RPBE//rev-vdW-DF2 run on adsorbed CH3CHCHC on Co(0001) (remark: the same calculation in rev-vdW-DF2 missed its lab check) finished: formation energy relative to CH4(g) and H2(g) = 5.13 eV
a collision-limit estimate on ωB97M(2)//PBE0-D3(BJ) with Lindemann falloff run on gas-phase reaction AlBr2Cl → AlBrCl + Br (remark: not checked against measurements) finished: upper-limit log10 k (k in s⁻¹) at 300 °C with 100 Pa of N2 as bath gas = -23.6
r2SCAN+rVV10 run on fluorinated In2O3(111) surface of the bixbyite phase at a F coverage of 3.4 nm⁻², reaction In* + 3 F* + Ga(NMe2)3(g) → In vacancy + InF2(NMe2)(g) + GaF(NMe2)2(g) at a top In atom (originally bonded to 3 O and 3 F), 1.78 nm² cell (remark: this method missed its lab check on which materials etch) finished: ΔE_rxn per atom removed (overall reaction) = 6.29 eV
B2GP-PLYP-D3(BJ)//ωB97X-D3(BJ) run on electron-impact production of O⁺ from gaseous VO with neutral V and 2 free electrons in the final state (remark: not checked against measurements; a ground state's spin is unsure) finished: thermochemical threshold Eth(0 K) = 20.09 eV